DFT results

We ran PBEsol+U on Sr2BiTaO6 (Fm-3m) and found that its hole effective mass mh* harmonically averaged over directions is 0.344 m_0. We ran RS-DDH+SOC on Zn5S2SeTe2 (No. 160) and found that its theoretical lowest direct band-gap energy E_dir is 1.026 eV.